DFT results

According to DFT (PBEsol), Cd3Be3SSe5 in P3m1 has a hole effective mass (harmonic mean over directions) of 0.426 m_e, a modulus of rigidity (Hill average) of 23.41 GPa, an aggregate Young's modulus Y (VRH) of 62.32 GPa, a stiffness matrix element C11 of 86.40 GPa and a stiffness matrix element C12 of 41.33 GPa.

At the DFT (PBE) level, the Cr-Zn-Tl compound Cr3Zn9Tl in Fmm2 shows a ΔH_f of 0.13 eV atom⁻¹.

According to DFT (LDA), the Fe-Pt-Pd-Ni compound Fe2Pt2PdNi in Cm has a near-Fermi-level density of states (DOS, window half-width ≈ 0.2 eV) of 0.925 states/eV per atom, a spin polarization near the Fermi level of -48.17 % and a largest on-site spin moment of 2.893 Bohr magnetons.

At the DFT (PBE) level, GaBP2 in P-4m2 shows an electron effective mass m* of 0.26 m_e.

According to PBE+D3(BJ), AlBN2 in Imm2 has a calculated bandgap of 2.35 eV.

At the DFT (PBE) level, B19 MoIr in Pmma shows a near-Fermi-level density of states (DOS, window half-width ≈ 0.2 eV) of 0.674 states/eV per atom and an avg. Fermi velocity v_F of 5.752 10⁵ m/s.

According to GW (G0W0 from PBE), yttrium hafnium zirconium oxide (Y2HfZrO7) in Cm has a calculated lowest direct bandgap of 5.950 eV.

According to MACE-MPA-0 (machine-learned potential), lithium nitrate in R3m has an atomic volume of 12.5 Å³/atom.

At the PBE+D3 level, Zn2SSe in P-4m2 shows a ΔH_f of -0.78 eV atom⁻¹.

According to PET-OMat-S (machine-learned potential), the Ag-Au-Ni-In compound AgAuNi2In8 in P422 has a stiffness matrix element C44 of 6.84 GPa, a VRH Poisson's ratio of 0.402, an aggregate compressional wave velocity V_P of 3.071 km/s, a polycrystalline transverse sound velocity of 1.245 km/s and a Debye temperature derived from elastic moduli of 152.6 K.

According to DFT (PBEsol), the Cu-Pt compound CuPt in P-6m2 has a ΔH_f of -0.13 eV atom⁻¹.

According to DFT (PBEsol), the Hf-Zr-W-Cr compound HfZrW2Cr2 in Imm2 has an atomic volume of 16.3 Å³/atom.

At the DFT (PBE) level, HfZr2TiSi4 in Pm shows a ΔH_f of -0.85 eV atom⁻¹.

According to rSCAN, magnesium zinc oxide (MgZnO2) in R-3m (remark: doubtful: it includes the strain energy of another functional's geometry) has an energy relative to the P4/mmm phase of 3.87 meV atom⁻¹.

According to DFT (PBE), SnSi2O6 in C222 (uniaxial [010] strain of +2%) has an energy relative to the unstrained structure of 1.013 meV atom⁻¹ and a stress along the uniaxial loading direction (positive for tension) of 1.011 GPa.

According to EAM (force field), FeSi-type PtAl (remark: without LO-TO splitting) has a highest Γ-point phonon frequency of 308 cm-1.

At the GLLB-SC level, Cs2LiGaH4F2 in C2/m (uniaxial [001] strain of +2%, laterally clamped) shows an electron effective mass m* of 0.69 m_e.

At the r2SCANh level, Pb2SnTiO6 in Amm2 (+1% biaxial strain in the (001) plane) shows a calculated bandgap of 3.34 eV.

At the DFT (LDA) level, scandium lutetium oxide (ScLuO3) in P3m1 ((0001) plane strained biaxially by +0.8%) shows an atomic volume of 11.4 Å³/atom.

At the DFT (r2SCAN) level, the Sc-Hf-Al compound Sc2Hf2Al3 in P6/mmm (remark: doubtful: it includes the strain energy of another functional's geometry) shows a ΔH_f of -0.39 eV atom⁻¹.

At the CHGNet 0.3.0 (machine-learned potential) level, fcc elemental silver shows an aggregate compressional wave velocity V_P of 3.110 km/s, a polycrystalline transverse sound velocity of 1.300 km/s and a Debye temperature derived from elastic moduli of 167.1 K. Measurements on it find a longitudinal speed of sound of 3650 m/s (298 K), a transverse speed of sound of 1.6 km/s (isotropic) and a Debye temperature of 225 K (fcc).

At the MACE-MPA-0 (machine-learned potential) level, GaBNAs in P3m1 shows a modulus of rigidity (Hill average) of 49.78 GPa, an aggregate Young's modulus Y (VRH) of 127.0 GPa, a stiffness matrix element C11 of 164.1 GPa, a stiffness matrix element C12 of 59.34 GPa, a stiffness matrix element C13 of 50.47 GPa and a stiffness matrix element C33 of 200.2 GPa.

According to DFT (LDA), YScBN3 in Imm2 has a calculated lowest direct bandgap of 0.898 eV.

According to GFN1-xTB (tight binding), Ge2Si in I-4m2 has a hole effective mass (harmonic mean over directions) of 0.121 m_e.

At the DFT (PBE) level, layered lithium niobite shows a softest optical mode frequency at q = 0 (negative if unstable) of 64.99 cm-1, an average electronic part of the relative permittivity of 8.626 and an orientationally averaged refractive index in the long-wavelength limit of 2.937.

According to revPBE+D3(BJ), GaAl2H9 in P-3m1 has a near-Fermi-level density of states (DOS, window half-width ≈ 0.4 eV) of 0.038 states/eV per atom.

According to DFT (PBEsol), galena (PbS) in Fm-3m has a density of 7.713 g/cm^3, a ⟨d_NN⟩ of 2.953 angstrom, a lattice parameter along the a axis of 5.906 angstrom and an average S-site bond length (6 nearest neighbors) of 2.953 angstrom. Measurements on it find a density of 7.5 g/cm³ (300 K) and a = 5.936 Å (cubic, 299 K).

At the DFT (PBE) level, lanthanum titanium aluminum selenide (La2TiAlSe6) in P4/mmm shows an atomic volume of 24.4 Å³/atom.

According to MACE-MPA-0 (machine-learned potential), rhodium platinum oxide (RhPt3O8) in P2/m (remark: without LO-TO splitting) has a highest Γ-point phonon frequency of 612 cm-1.

According to DFT (LDA), Cu2Ga2HfSnO8 in Imm2 (on the lattice of Cu2In2HfSnO8) has a near-Fermi-level density of states (DOS, window half-width ≈ 0.4 eV) of 0.409 states/eV per atom, a spin polarization near the Fermi level of -20.88 % and a largest on-site spin moment of 0.146 Bohr magnetons.

According to WC, a 2D sheet of ReSSe has a work function Φ of 4.28 eV.

At the revTPSS level, the In-Al-Bi compound InAlBi2 in R3m (remark: doubtful) shows a near-Fermi-level density of states (DOS, window half-width ≈ 0.2 eV) of 0.045 states/eV per atom.